compound; case; theory; remark; result
the reaction CHCHCHCCCO* → CHCHCHCC* + CO* on Ru(10-11); -; harmonic transition-state theory on rev-vdW-DF2; this method missed its lab check on barriers; "log10(k_1/s⁻¹), forward step, T = 200 °C 8.8; log10(k_1/s⁻¹), forward step, T = 300 °C 9.6; log10(k_1/s⁻¹), forward step, T = 400 °C 10.1; log10 of the reverse reaction rate per site in s⁻¹ at unit coverages and 300 °C 1.3"
dissociation of adsorbed MoF₂ into adsorbed MoF and F on C-precovered Mo(110) (10.7 C atoms per nm²); surface cell area 1.12 nm²; harmonic transition-state theory on RPBE//rev-vdW-DF2; "the surface itself rearranges; the layer rearranges into a higher form than its reference, and a lower one may exist; the layer has a lower arrangement that the search missed; may include a further rebuilding of the surface; the saddle is mainly another motion than the bond's breaking"; "log10(k_1/s⁻¹), forward step, T = 200 °C 10.3; log10(k_1/s⁻¹), forward step, T = 300 °C 10.7; log10(k_1/s⁻¹), forward step, T = 400 °C 11.1"
dissociation step Al(CH₃)(a) → Al(a) + CH₃(a) on rhodium (111); -; harmonic transition-state theory on r²SCAN+rVV10//rev-vdW-DF2; "the same calculation in rev-vdW-DF2 missed its lab check on barriers; the slab's lower magnetic state isn't used"; "log10(k_1/s⁻¹), forward step, T = 200 °C 1.7; log10(k_1/s⁻¹), forward step, T = 300 °C 3.4; log10(k_1/s⁻¹), forward step, T = 400 °C 4.6; log10 of the reverse reaction rate per site in s⁻¹ at unit coverages and 300 °C 8.8"
I transfer from adsorbed SiHI to the Si/Ti-terminated C54-TiSi₂(131) surface (unit cell with a < b < c) to give SiH* and I*; -; harmonic transition-state theory on rev-vdW-DF2; this method missed its lab check on barriers; "log10(k_1/s⁻¹), forward step, T = 200 °C 11.9; log10(k_1/s⁻¹), forward step, T = 300 °C 12.0; log10(k_1/s⁻¹), forward step, T = 400 °C 12.0; log10 of the reverse reaction rate per site in s⁻¹ at unit coverages and 300 °C 7.5"
loss of one H from AlH₂(N(CH₃)₃)* to form AlH(N(CH₃)₃)* and H* on Al-terminated Al₃Ta(110); -; harmonic transition-state theory on optB88-vdW//rev-vdW-DF2; "the same calculation in rev-vdW-DF2 missed its lab check on barriers; the saddle is mainly another motion than the bond's breaking"; "log10(k_1/s⁻¹), forward step, T = 200 °C 6.8; log10(k_1/s⁻¹), forward step, T = 300 °C 8.0; log10(k_1/s⁻¹), forward step, T = 400 °C 8.9"
decomposition of surface-bound NCCN to surface-bound CCN and nitrogen adatom on Ir(111); -; harmonic transition-state theory on rev-vdW-DF2; this method missed its lab check on barriers; "log10(k_1/s⁻¹), forward step, T = 200 °C 4.4; log10(k_1/s⁻¹), forward step, T = 300 °C 5.9; log10(k_1/s⁻¹), forward step, T = 400 °C 7.0; log10 of the reverse reaction rate per site in s⁻¹ at unit coverages and 300 °C -4.0"
SiCl* + H* → HCl* + Si* on CoSi₂ (111), Si-terminated surface; -; harmonic transition-state theory on RPBE//rev-vdW-DF2; -; "log10 of the forward reaction rate per site in s⁻¹ at unit coverages and 200 °C -5.9; log10 of the forward reaction rate per site in s⁻¹ at unit coverages and 300 °C -2.4; log10 of the forward reaction rate per site in s⁻¹ at unit coverages and 400 °C 0.1; log10 of the reverse reaction rate per site in s⁻¹ at unit coverages and 300 °C 7.1"
reaction Ni(iPr-amd)2* + H* → Ni(iPr-amd)* + HiPr-amd* on Al/Ni-terminated NiAl(110); HiPr-amd: N,N'-diisopropylacetamidine, iPr-amd: N,N'-diisopropylacetamidinate; harmonic transition-state theory on RPBE//rev-vdW-DF2; "the saddle is only one stage's, and another may be higher; DFT didn't follow the whole path"; "log10 of the forward reaction rate per site in s⁻¹ at unit coverages and 200 °C 6.5; log10 of the forward reaction rate per site in s⁻¹ at unit coverages and 300 °C 7.6; log10 of the forward reaction rate per site in s⁻¹ at unit coverages and 400 °C 8.4; log10 of the reverse reaction rate per site in s⁻¹ at unit coverages and 300 °C -11.7"
reaction Al(C2H5)3* → Al(C2H5)2* + C2H5* on Al-terminated RuAl(100) precovered with 1.9 tmm per nm²; 1.07 nm² cell, tmm: trimethylenemethane; harmonic transition-state theory on r²SCAN+rVV10//rev-vdW-DF2; "the same calculation in rev-vdW-DF2 missed its lab check on clean surfaces' barriers; the barrier may be too high, as the path starts above the reactants' lowest state; may be too fast, as any rise to the separated fragments isn't counted"; "log10(k_1/s⁻¹), forward step, T = 200 °C -1.5; log10(k_1/s⁻¹), forward step, T = 300 °C 1.0; log10(k_1/s⁻¹), forward step, T = 400 °C 2.8; log10(s_r) at 300 °C, with s_r the reactive sticking coefficient without blocking by the layer -3.0"
the reaction SiCH2CHCH2* → CH2CHCH2* + Si* on Si-terminated PtSi(011) (axes b < a < c); -; harmonic transition-state theory on rev-vdW-DF2; this method missed its lab check on barriers; "log10(k_1/s⁻¹), forward step, T = 200 °C 6.4; log10(k_1/s⁻¹), forward step, T = 300 °C 7.7; log10(k_1/s⁻¹), forward step, T = 400 °C 8.6; log10 of the reverse reaction rate per site in s⁻¹ at unit coverages and 300 °C 8.9"
TiHNCl* decomposition to TiHCl* + N* on the mixed N–Ti termination of TiN(100); -; harmonic transition-state theory on RPBE//rev-vdW-DF2; -; "log10(k_1/s⁻¹), forward step, T = 200 °C -19.9; log10(k_1/s⁻¹), forward step, T = 300 °C -14.2; log10(k_1/s⁻¹), forward step, T = 400 °C -10.1; log10 of the reverse reaction rate per site in s⁻¹ at unit coverages and 300 °C 11.4"
AlH(CH₃)₂Cl* + Ir(CO)₃* → Al(CH₃)₂Cl* + IrH(CO)₃* on IrAl(110) (Al/Ir termination); -; harmonic transition-state theory on r²SCAN+rVV10//rev-vdW-DF2; "the same calculation in rev-vdW-DF2 missed its lab check on barriers; a bond is so stretched that an adsorbate may be little more than its pieces"; "log10 of the forward reaction rate per site in s⁻¹ at unit coverages and 200 °C 1.3; log10 of the forward reaction rate per site in s⁻¹ at unit coverages and 300 °C 3.3; log10 of the forward reaction rate per site in s⁻¹ at unit coverages and 400 °C 4.7"
cleavage of chlorine from surface-bound SiClF, with SiF and Cl both staying adsorbed, on Mo₅Si₃(110) terminated by silicon; -; harmonic transition-state theory on rev-vdW-DF2; this method missed its lab check on barriers; "log10(k_1/s⁻¹), forward step, T = 200 °C 3.9; log10(k_1/s⁻¹), forward step, T = 300 °C 5.5; log10(k_1/s⁻¹), forward step, T = 400 °C 6.5; log10 of the reverse reaction rate per site in s⁻¹ at unit coverages and 300 °C 3.4"
elementary step Hf(NH₂)Cl₂* → Hf(NH₂)Cl* + Cl* at the Hf/N-terminated (100) surface of HfN; -; harmonic transition-state theory on rev-vdW-DF2; this method missed its lab check on barriers; "log10(k_1/s⁻¹), forward step, T = 200 °C 9.2; log10(k_1/s⁻¹), forward step, T = 300 °C 9.8; log10(k_1/s⁻¹), forward step, T = 400 °C 10.2"
the reaction Ta(CH3)Cl* → TaCl* + CH3* on N-terminated ε-TaN(10-11); -; harmonic transition-state theory on optB88-vdW//rev-vdW-DF2; the same calculation in rev-vdW-DF2 missed its lab check on barriers; "log10(k_1/s⁻¹), forward step, T = 200 °C 7.1; log10(k_1/s⁻¹), forward step, T = 300 °C 8.2; log10(k_1/s⁻¹), forward step, T = 400 °C 8.9; log10 of the reverse reaction rate per site in s⁻¹ at unit coverages and 300 °C 7.3"
the reaction SiF3I* → SiF3* + I* on Si-terminated hexagonal MoSi2(10-11); -; harmonic transition-state theory on rev-vdW-DF2; this method missed its lab check on barriers; "log10(k_1/s⁻¹), forward step, T = 200 °C 8.2; log10(k_1/s⁻¹), forward step, T = 300 °C 8.9; log10(k_1/s⁻¹), forward step, T = 400 °C 9.4; log10 of the reactive sticking coefficient at 300 °C -4.6"
CH₃CH(CH₃)NCHCH₃(a) → CH₃CH(CH₃)NCCH₃(a) + H(a) on the Al-terminated (001) face of θ-CuAl₂; -; harmonic transition-state theory on optB88-vdW//rev-vdW-DF2; the same calculation in rev-vdW-DF2 missed its lab check on barriers; "log10(k_1/s⁻¹), forward step, T = 200 °C 3.4; log10(k_1/s⁻¹), forward step, T = 300 °C 5.2; log10(k_1/s⁻¹), forward step, T = 400 °C 6.5; log10 of the reverse reaction rate per site in s⁻¹ at unit coverages and 300 °C 9.5; log10 of the reactive sticking coefficient at 300 °C 0.0"
Al(Me-amd)(CH₃)₂* → Al(CH₃)₂* + Me-amd* on Al/Rh-terminated RhAl(110); Me-amd: N,N'-dimethylacetamidinate; harmonic transition-state theory on rev-vdW-DF2; "this method missed its lab check on barriers; only an estimate, as no saddle converged"; "log10(k_1/s⁻¹), forward step, T = 200 °C 11.8; log10(k_1/s⁻¹), forward step, T = 300 °C 12.0; log10(k_1/s⁻¹), forward step, T = 400 °C 12.2; log10 of the reverse reaction rate per site in s⁻¹ at unit coverages and 300 °C 11.4; log10 of the reactive sticking coefficient at 300 °C 0.0"
reaction Al(N(CH3)2)2(Cp)* → Al(N(CH3)2)2* + (Cp)* on Al-terminated Al3Ti(110); -; harmonic transition-state theory on optB88-vdW//rev-vdW-DF2; "the same calculation in rev-vdW-DF2 missed its lab check on barriers; the barrier may be too low, as DFT didn't follow the whole path"; "log10(k_1/s⁻¹), forward step, T = 200 °C 8.0; log10(k_1/s⁻¹), forward step, T = 300 °C 8.9; log10(k_1/s⁻¹), forward step, T = 400 °C 9.5; log10 of the reverse reaction rate per site in s⁻¹ at unit coverages and 300 °C 5.4; log10 of the reactive sticking coefficient at 300 °C 0.0"
Al(CH₃)₃* dissociation into Al(CH₃)₂* and CH₃* on the Al/Sc-terminated Al₃Sc(111) surface; -; harmonic transition-state theory on optB88-vdW//rev-vdW-DF2; the same calculation in rev-vdW-DF2 missed its lab check on barriers; "log10(k_1/s⁻¹), forward step, T = 200 °C 9.4; log10(k_1/s⁻¹), forward step, T = 300 °C 9.8; log10(k_1/s⁻¹), forward step, T = 400 °C 10.1; log10 of the reverse reaction rate per site in s⁻¹ at unit coverages and 300 °C 7.6; log10 of the reactive sticking coefficient at 300 °C 0.0"